{"compound": "TiCoGa2", "space_group": "Cmcm", "system": "(001) surface, 12.3 Å film", "method": "DFT-r2SCAN", "surface energy [J/m2]": 1.93}